Sr3TeO6 (space group R-3)
functional: DFT-HSE06
theoretical min. direct gap: 4.70 eV
theoretical E_g (with SOC): 4.55 eV
theoretical minimum direct band gap with spin-orbit coupling: 4.70 eV

Na4Ag2BiAs (space group No. 38)
functional: DFT-HSE06
theoretical min. direct gap: 1.09 eV
theoretical E_g (with SOC): 0.83 eV
theoretical minimum direct band gap with spin-orbit coupling: 0.90 eV

Cd3CoCl8 (space group No. 166)
functional: DFT-HSE06
theoretical min. direct gap: 4.41 eV

CaBi2Te4 (space group No. 166)
functional: DFT-HSE06
theoretical min. direct gap: 1.24 eV
theoretical E_g (with SOC): 0.13 eV
theoretical minimum direct band gap with spin-orbit coupling: 0.13 eV

K3Cd2Cl2F5 (space group No. 139)
functional: DFT-r2SCAN
theoretical min. direct gap: 4.51 eV

PaAsS4 (space group No. 5)
functional: DFT-HSE06
theoretical min. direct gap: 2.22 eV
theoretical E_g (with SOC): 1.98 eV
theoretical minimum direct band gap with spin-orbit coupling: 2.05 eV

RbKCo2Cl8 (space group No. 2)
functional: r2SCAN+U+rVV10
theoretical min. direct gap: 1.48 eV

HfGeF6 (space group Fm-3m)
functional: DFT-HSE06
theoretical min. direct gap: 6.22 eV
theoretical E_g (with SOC): 6.18 eV
theoretical minimum direct band gap with spin-orbit coupling: 6.18 eV

Ti6CBr12 (space group No. 2)
functional: r2SCAN+U+rVV10
theoretical min. direct gap: 1.17 eV

C16H18OS (space group No. 2)
functional: r2SCAN+rVV10
theoretical min. direct gap: 3.95 eV

Rb3CoO3 (space group No. 176)
functional: DFT-HSE06
theoretical min. direct gap: 3.21 eV

C24H42As2Cl2Pd (space group No. 2)
functional: DFT-HSE06
theoretical min. direct gap: 3.55 eV
theoretical E_g (with SOC): 3.51 eV

MnNbO3F (space group No. 11)
functional: DFT-HSE06
theoretical min. direct gap: 3.81 eV

K4Np3S8 (space group No. 166)
functional: DFT-HSE06
theoretical min. direct gap: 2.52 eV

Ba7Ge(BO3)6 (space group R-3)
functional: DFT-HSE06
theoretical min. direct gap: 5.84 eV
theoretical E_g (with SOC): 5.78 eV

Sr2Mg3H10 (space group No. 12)
functional: DFT-HSE06
theoretical min. direct gap: 4.17 eV
theoretical E_g (with SOC): 3.87 eV

Mn2HfTe4 (space group No. 12)
functional: DFT-HSE06
theoretical min. direct gap: 0.36 eV

YAt2Br (space group No. 12)
functional: DFT-HSE06
theoretical min. direct gap: 3.15 eV
theoretical E_g (with SOC): 2.53 eV
theoretical minimum direct band gap with spin-orbit coupling: 2.59 eV

CaAu2GeSe4 (space group I222)
functional: DFT-HSE06
theoretical min. direct gap: 1.62 eV
theoretical E_g (with SOC): 1.52 eV
theoretical minimum direct band gap with spin-orbit coupling: 1.58 eV

KGe2Se4 (space group Cm)
functional: DFT-HSE06
theoretical min. direct gap: 2.48 eV
theoretical E_g (with SOC): 2.20 eV

Fr3As2Br9 (space group No. 164)
functional: DFT-HSE06
theoretical min. direct gap: 2.61 eV
theoretical E_g (with SOC): 2.56 eV
theoretical minimum direct band gap with spin-orbit coupling: 2.56 eV

BaSnF6 (space group No. 166)
functional: DFT-HSE06
theoretical min. direct gap: 7.57 eV
theoretical E_g (with SOC): 7.57 eV
theoretical minimum direct band gap with spin-orbit coupling: 7.57 eV

Ba2TaMoN5 (space group Cmc21)
functional: DFT-HSE06
theoretical min. direct gap: 2.66 eV
theoretical E_g (with SOC): 2.35 eV
theoretical minimum direct band gap with spin-orbit coupling: 2.61 eV

(NH4)(N3) (space group No. 53)
functional: r2SCAN+rVV10
theoretical min. direct gap: 4.74 eV